{"compound": "ZnO", "space_group": "P63mc", "system": "holes", "method": "r²SCAN+SOC", "remark": "The undoped crystal's own electrons and holes change the coefficient by 10 μV/K or more up to 10¹⁸ per cm³ at 900 K, and the second set's often at heavier doping and lower temperature too. Those values hang on the gap, and on giving electrons and holes the same relaxation time. r2SCAN usually makes a gap too narrow. HSE06 gives these bands a gap of 2.45 eV", "peak thermoelectric power factor per relaxation time at 300 K [×10¹⁰ W/(m K² s)]": 14, "peak thermoelectric power factor per relaxation time at 600 K [×10¹⁰ W/(m K² s)]": 35, "peak thermoelectric power factor per relaxation time at 900 K [×10¹⁰ W/(m K² s)]": 55}
{"compound": "tetragonal KAg2SbS4", "space_group": "I-42m", "system": "p-type carriers", "method": "HSE06+SOC", "peak relaxation-time-normalized power factor at 300 K with S at least 100 μV K⁻¹ in absolute value [×10¹⁰ W/(m K² s)]": 3.2, "peak relaxation-time-normalized power factor at 600 K with S at least 100 μV K⁻¹ in absolute value [×10¹⁰ W/(m K² s)]": 9.9}